Calculated properties

Calculations on the reaction Ru(CH3C(CH2)CHC(CH2)CH2)(dmpd)* → Ru(dmpd)* + CH3C(CH2)CHC(CH2)CH2* on Ru(10-15) (dmpd: 2,4-dimethylpentadienyl) with optB88-vdW//rev-vdW-DF2 (remark: this method puts whole depositions too far uphill) yield a reaction energy at infinite separation of the adsorbed species of -0.93 eV.
Calculations on the reaction H2* → 2 H* on Al-terminated Al3Ti(110) precovered with 8.6 CH3 per nm² (1.4 nm² cell) with optB88-vdW//rev-vdW-DF2 (remark: not checked against measurements; the surface itself rearranges; the layer rearranges into a lower form than its reference; the layer has a lower arrangement that the search missed; the layer is metastable) yield a reaction energy at infinite separation of the adsorbed species of -0.44 eV.
With rev-vdW-DF2 on r2SCAN+rVV10 geometries, we obtain for the reaction Ca-O + H2 → Ca-H + H-O of one molecule with one Ca-O bond in a-CaMgSi2O6 (at one 2.31 Å bond picked for a low transition state, with the attacked Ca bonded to 6 O, and the leaving O to 1 Si and 2 Ca at angles of 108° and 132° to the bond) (remark: the same calculation in r2SCAN+rVV10 missed its lab check on reaction energies; a learned potential made the glass; other bonds change too; the search is unsure in glasses with a metal; the attacked bond doesn't fully break) a ΔEr with respect to the isolated gas molecule and the empty glass host (exothermic if < 0) of 0.93 eV.
Calculations on the decomposition of adsorbed CH3CH(CH2)CH3 to adsorbed CH3C(CH2)CH3 and adsorbed H on aluminum-terminated Al3Ta(110) with 17.2 preadsorbed aluminum atoms per square nanometer (1.4 nm² cell) with r2SCAN+rVV10//rev-vdW-DF2 (remark: not checked against measurements; the surface itself rearranges) yield a reaction energy at infinite separation of the adsorbed species of 0.16 eV.
Calculations on the etch step (*N)2(*NH)SiF + HF(g) + H2O(g) → (*N)2SiF2···*NH2 + H2O(g) (HF adding across the Si-N back bond (to *NH), with H2O as the proton's relay; biaxially strained by -2%) on (0001) surface of β-Si3N4 terminated by NH2 (6.0 nm⁻²) and NH (6.0 nm⁻²) (1.44 nm² cell) with HSE06-D3(BJ)//r2SCAN+rVV10 with a CCSD(T) cluster correction (remark: not checked against measurements; other bonds change too) yield a ΔE (separated reactants → separated products) of 0.39 eV, a final-state energy relative to the separated reactants (products still adsorbed) of -0.01 eV and an energy required to desorb the volatile reaction product of 0.40 eV.
With rev-vdW-DF2//r2SCAN+rVV10, we obtain for the reaction SiH2Cl2(g) → SiHCl2* + H* (dissociative adsorption; SiHCl2 goes to the Sn atom and H to the Ge atom) at the two atoms of one dimer (bare Ge and bare Sn) on otherwise H-passivated Ge(001)-2×1 surface (2.56 nm² cell) (remark: not checked against measurements; one fragment hasn't reached its own site; other bonds change too; the product isn't quite the equation's) a reaction energy with the separated reactants as the zero of energy, to the product of -0.34 eV.
With rev-vdW-DF2, we obtain for the elementary step SiH3Cl* → SiH3* + Cl* on CoSi(100) (Co/Si termination) precovered with 1.9 ethylcyclopentadienyl (EtCp) per nm² (1.56 nm² cell) (remark: not checked against measurements; it may split as it lands) a reaction energy at infinite separation of the adsorbed species of -0.21 eV.
Calculations on the reaction Hf-O + H2S → Hf-SH + H-O of one molecule with one Hf-O bond in a-HfSiO4 (lowest found in a search over such bonds) with PBE0-D3(BJ) on r2SCAN+rVV10 geometries (remark: the same calculation in r2SCAN+rVV10 missed its lab check on reaction energies; a learned potential made the glass; the search is unsure in glasses with a metal; the attacked bond doesn't fully break) yield a ΔEr with respect to the isolated gas molecule and the empty glass host (exothermic if < 0) of -1.23 eV.